First-principles data

Crystal & Symmetry & System & Functional & Remark & Result \\
\hline
Rh(111) with 4.0×10¹⁴ Br/cm² on its terrace & - & etch step *RhBr2 + *Br → RhBr3(g) (the Rh is an adatom, and takes Br from the terrace), 0.99 nm² surface cell & rev-vdW-DF2//r2SCAN+rVV10 & not checked against measurements; its electronic state is in doubt; r2SCAN+rVV10's magnetism here may be an artefact; the product is barely a minimum & reaction energy with the products still adsorbed 0.67 eV \\
gaseous BHCl2 & - & name: dichloroborane & ωB97X-D3(BJ) & - & zero-point energy E$_{ZP}$ 0.409 eV \\
the gas-phase abstraction GeH4 + H → GeH3 + H2 & - & - & ωB97X-D3(BJ) & - & entropy of activation at 298 K with respect to the free reactants (doublet channel, 1 bar standard state) -74.8 J/(mol K); ΔZPE‡ (doublet, relative to separated reactants) -1.4 kJ/mol \\
gaseous Mo(C6H6)(CO)⁻ & - & doublet, anion of: (benzene)(carbonyl)molybdenum & ωB97M-V//ωB97X-D3(BJ) & - & E$_{el}$(quartet) − E$_{el}$(doublet) 0.15 eV \\
zb-GaN:Si with Si on 18.8% of cation sites and compensating cation vacancies on 6.25% & - & zero stress, one Ga$_{36}$Si$_9$N$_{48}$ special quasirandom structure (SQS) & LDA & not checked against measurements & cell length a 4.391 angstrom \\
H$_{12}$Si$_{108}$ model of a-Si:H with 10% H & - & reaction Si-Si + NH3 → Si-NH2 + H-Si of one molecule with one Si-Si bond, one typical bond, r = 2.36 Å, CN = 4 for the attacked Si and 4 for the leaving Si, all neighbors Si, leaving-atom angles to the bond 88°/102°/111° & rev-vdW-DF2 on r2SCAN+rVV10 geometries & barely checked against measurements; a learned potential made the glass; other bonds change too; some cells of the glass have a lower form; probably about 0.2 eV too low, to judge by coupled cluster on molecules; a higher saddle may lie on the way & transition state energy E$_{TS}$ (referenced to the free gas and pristine glass) 3.13 eV \\
BaPt & P63/mmc & r2SCAN structure & r2SCAN + spin-orbit coupling + Boltzmann transport with a constant mean free path & not checked against measurements & three-axis average of the transverse orbital MR at a field-mean free path product of 100 T nm 2.6 %; three-axis average of the transverse orbital MR at a field-mean free path product of 1000 T nm 79 %; longitudinal orbital magnetoresistance Δρ/ρ at Bℓ = 100 T nm, averaged over three axes 0.86 %; longitudinal orbital magnetoresistance Δρ/ρ at Bℓ = 1000 T nm, averaged over three axes 20 % \\
(2×1) Si(100) with H on every dimer atom, one each & - & etch step (*Ge)2(*SiH)SiH + F2(g) → (*Ge)2SiHF + *SiHF (F2 breaking the Si-Si dimer bond; Ge in place of two of the site's Si neighbours), 1.18 nm² surface cell & HSE06-D3(BJ)//r2SCAN+rVV10 & not checked against measurements & ΔE$_{rxn}$ (separated reactants → product) -7.73 eV; energy change of reaction from isolated reactants to product, best site found -7.79 eV \\
amorphous indium gallium zinc oxide with an atomic ratio of In:Ga:Zn = 4:2:3 & - & O atom (bonded to 4 In; 3.97 Å from the defect) at an O vacancy holding one H (charge -1; as H on metal; the missing O was bonded to 1 In, 1 Ga and 2 Zn; nearest metals In at 1.4 Å, In at 2.1 Å, In at 2.1 Å, Zn at 3.0 Å and Ga at 3.4 Å) & LAK on r2SCAN geometries & such values missed their lab check; a learned potential made the glass; metals trap two of the electrons, and in HSE06 such forms are almost never as stable as charge +1 & ¹⁷O quadrupolar coupling constant C_Q 2.27 MHz \\
adsorbate-free Ru(0001) & - & Cl atom (in Cl3MoO; bonded to Mo, and to Ru of the surface) of the adsorbed product of the step MoOCl4 → MoOCl3* + Cl*, adsorbate coverage of 0.99 per nm² & r2SCAN ΔSCF on r2SCAN+rVV10 geometries & its lab check passed, but had no case like this; the product may have lower forms & Fermi-referenced Cl 2p3/2 XPS binding energy calibrated to a single measured peak 198.94 eV \\
gas-phase dissociative ionization e⁻ + BBr3(SMe2) → BBr2(SMe2) + Br⁺ + 2 e⁻ & - & - & r2SCAN-D4//ωB97X-D3(BJ) & not checked against measurements & thermochemical reaction threshold ΔE(0 K) 15.56 eV \\
Ga–N bond oxidation in Ga(OH)$_2$(H$_2$O)-NH$_2$ (GaN cluster model) by aqueous H$_2$O$_2$ & - & microsolvated by 3 additional H2O, c(etchant) = 1 mol/L, oxidation in multiple steps & LC-ωPBE-D3(BJ)/SMD//B3LYP-D4 & this method missed its lab check; includes the metal's uptake of water; the metal may hold too few waters & Gibbs free energy of association of the separated reactants into the reactant complex at 25 °C 10.1 kJ/mol; ΔG‡(TS1) relative to separated reactants (Ga–O formation + 2 H transfers, 25 °C) 62.8 kJ/mol; ΔG(separated reactants → intermediate) at 25 °C, with the bond still intact and a new ligand other than water on the metal 19.9 kJ/mol; free energy of the second transition state (formation of the N-O bond, cleavage of the Ga-N and O-O bonds and hydrogen transfer) with respect to the isolated reactants at 25 °C 188.4 kJ/mol; Gibbs free energy of the product complex relative to the separated reactants at 25 °C -74.9 kJ/mol \\
a-InGaZnO$_4$ cooled at a rate of 270 × 10¹² K/s & - & O atom (bonded to 1 In and 2 Ga; 3.47 Å from the defect) at interstitial H (charge -1; as H on metal; nearest metals In at 1.8 Å, Zn at 2.0 Å, Zn at 2.5 Å, Ga at 3.2 Å and Zn at 3.2 Å) & r2SCAN & such values missed their lab check; a learned potential made the glass; usually not the lowest form at this charge; includes a lasting rearrangement of the glass; the sign means little, as η is near 1 & ¹⁷O quadrupolar coupling constant C_Q -4.39 MHz; EFG asymmetry parameter η 0.98 \\
amorphous indium gallium zinc oxide with an atomic ratio of In:Ga:Zn = 2:1:1 & - & O atom (bonded to 2 In at 1.99 Å), defect-free, melt-quenched sample 5 & LAK on r2SCAN geometries & such values missed their lab check; a learned potential made the glass & ¹⁷O quadrupolar coupling constant C_Q 5.19 MHz \\
clean TiN(100) surface & - & reaction [CH3O]* + Mo(PhEt)2 → [CH3O]Mo(PhEt)* + PhEt (Mo(PhEt)2 = bis(ethylbenzene)molybdenum) at a full inhibitor layer of trimethoxy(propyl)silane (bound by Si(nPr)(OMe)3 → SiC5H13O2* + CH3O*; 1.7 per nm²), 1.78 nm² supercell & r2SCAN+rVV10 & not checked against measurements & energy change of reaction from isolated reactants to adsorbed products 1.24 eV; ΔE, separated reactants → separated products 0.32 eV \\
neutral He atom interacting with a neutral B atom in vacuum & - & lowest state found, E(AB) − E(A) − E(B) & scalar-relativistic MP2 & not checked against measurements & interatomic potential at 0.05 Å 2223.1 eV; interatomic potential at 0.07 Å 1445.4 eV; interatomic potential at 0.1 Å 892.0 eV; interatomic potential at 0.125 Å 650.5 eV; interatomic potential at 0.15 Å 497.5 eV; interatomic potential at 0.2 Å 318.2 eV \\